Computed values

Formula & Symmetry & Case & Method & Lowest zone-center optical phonon frequency (negative if imaginary) [cm-1] \\
\hline
GaTe & - & sheet, +2% biaxial strain in its plane & DFT (PBEsol) & 43.14 \\
trigonal Hg₂SSe & P3m1 & (0001) in-plane biaxial strain of -2% & Stillinger-Weber (force field) & 49.81 \\